First-principles data

[DFT-r2SCAN] BaAgO2 (Cmmm, #65): density ρ = 6.872 g/cc, average nearest-neighbor distance ⟨d_NN⟩ = 2.306 Å, mean bond length at the Ba site for 8-fold coordination = 2.816 Å
[PBEsol+DMFT] La3NiAl5 (P31m, #157): largest long-lived d-shell local moment in the paramagnetic state = 0.046 Bohr magnetons, largest instantaneous d-electron local moment = 1.023 Bohr magnetons
[DFT-r2SCAN] La2NiRuO6 (P21/c): total magnetic moment per atom = 0.4 Bohr magnetons per atom
[DFT-r2SCAN] BaScSn (P4/nmm, #129), (100) facet, 5.0 Å film: work function φ = 2.6 eV
[DFT-PBEsol] Cu4In4Se5S3 (Imm2): R(589 nm) = 28.64 %, 589 nm refractive index = 2.961, optical extinction coefficient at a wavelength of 589 nm = 0.953, 193 nm refractive index = 1.915, optical extinction coefficient at a wavelength of 193 nm = 1.787
[PET-MAD-S 1.6 (machine-learned potential)] Au8AgIn2 (Immm, #71), (001) facet, 5.9 Å film: E_surf = 0.9 J/m^2
[DFT-r2SCAN] Pd2Cu13 (P-1): electronic DOS in a window of about ±0.4 eV centered on the Fermi energy = 0.301 states/eV per atom
[r2SCAN+D3(BJ)] Mg2Al2S5 (C2/m, #12) (remark: doubtful): conduction-band effective mass = 0.45 m0
[HISS] SbSeCl (C2/m, #12), 2D form, 4 layers (remark: doubtful): conduction-band effective mass = 0.27 m0
[DFT-r2SCAN] Sc3Ir2Sn (P4/mmm, #123), (101) facet, 9.0 Å film: E_surf = 1.7 J/m^2
[MS0] Al3NP2 (P-4m2, #115), neutral N antisite on the P site (N_P) (site 1 of 3), 48-atom cell, from the pure elements (remark: doubtful: it includes the strain energy of another functional's geometry): ΔE_f = -0.8 eV
[r2SCAN+D3(BJ)] OsHBr6 (C2/m, #12): total magnetic moment per atom = 0.4 Bohr magnetons per atom
[DFT-PBEsol] HfNi4Al3 (P4/mmm), Ga substituting for Al (site 3 of 3), 1 in 12: electronic DOS in a window of about ±0.4 eV centered on the Fermi energy = 0.529 states/eV per atom
[DFT-r2SCAN] V2Pt3Pd (Cmmm), (010) surface, 11.4 Å film: total magnetic moment per atom = 0.7 Bohr magnetons per atom
[DFT-PBEsol] wurtz-stannite Ag2CdSiS4, As dopant on a S site (As_S) (site 1 of 3), 1 in 16: substitution energy = 1.8 eV
[HSE06+D3] ordered SnS1.5Te0.5 (C2/m, #12): lattice parameter a = 12.78 Å, lattice constant b = 7.509 Å, lattice parameter c = 9.097 Å, density ρ = 4.904 g/cc, average nearest-neighbor distance ⟨d_NN⟩ = 2.619 Å, ∠(a, c) of the conventional cell = 134.3 °